monoclinic Zr₁₁Te₈ in P2/m, (10-1) face
functional: r²SCAN+rVV10
γ_surf: 1.05 J m⁻²

hexagonal Pt₂LaB in P6₂22, (10-11) face
functional: r²SCAN+rVV10
γ_surf: 1.68 J m⁻²

orthorhombic IrCoCl₆ in F222, (111) face, no spin
functional: r²SCAN+rVV10
remark: may be polar
γ_surf: 0.43 J m⁻²

orthorhombic RhYbGe in Pnma, (201) face
functional: r²SCAN
γ_surf: 1.36 J m⁻²

rhombohedral CoLaRa₃O₆ in R-3c, (12-32) face, no spin
functional: r²SCAN
γ_surf: 0.83 J m⁻²

RhCuGa2 in Cmme, (221) surface
functional: r²SCAN
γ_surf: 1.39 J m⁻²

ε-hafnium dihydride in I4/mmm, (213) face
functional: r²SCAN
γ_surf: 1.61 J m⁻²

trigonal ordered Cs₀.₅Li₁.₅Pt₃ in P-31m, (0001) face
functional: GGA-PBE
γ_surf: 0.30 J m⁻²